Calculated properties

Q: What does r²SCAN give for triclinic Na3O12Pu4 (P-1)?
A: The me* at 7° from [011] is 3.6 m0, the me* at 19° from [110] is 14 m0 and the me* at 18° from [101] is 20 m0.

Task: estimate the r2SCAN+rVV10 result for NaTmBr4 (P2/m).
Answer: electron effective mass me* along the b direction 0.35 m0, electron mass in a direction 6° away from the perpendicular to the b–c plane 7.6 m0 and electron mass 6° off the c-axis 30 m0

Task: estimate the r2SCAN+rVV10 result for trigonal Cl2Sr2Te (P-3m1).
Answer: electron effective mass in the ab plane 0.52 m0 and electron effective mass along c 0.64 m0

Q: What does r²SCAN give for orthorhombic BF22K3Na4Si3 (Imm2)?
A: The electron mass parallel to the a-axis is 0.59 m0, the electron effective mass along c is 0.60 m0 and the electron effective mass me* along the b direction is 0.61 m0.

Task: estimate the r2SCAN+rVV10 result for C6H8ClNO3 (P21/c).
Answer: electron effective mass in a direction tilted 2 degrees from the a axis 5.1 m0, electron effective mass me* along the b direction 17 m0 and electron m* at 2° relative to the a–b plane normal 45 m0

Task: estimate the r2SCAN+rVV10 result for monoclinic C10H10Cl2CoN2O2 (C2/c).
Answer: electron mass in a direction 6° away from the perpendicular to the b–c plane 6.0 m0, electron effective mass me* along the b direction 13 m0 and electron mass 6° off the c-axis 18 m0

Q: What does r2SCAN+rVV10 give for triclinic C16H12N2NiO5 (P-1)?
A: The me* at 20° from b is 2.8 m0 and the electron effective mass in a direction tilted 21 degrees from the a axis is 6.1 m0.

Task: estimate the r2SCAN+rVV10 result for monoclinic C2H2N6 (P2_1/c).
Answer: electron mass 15° off the c-axis 4.1 m0, electron effective mass me* along the b direction 6.0 m0 and electron mass in a direction 15° away from the perpendicular to the b–c plane 12 m0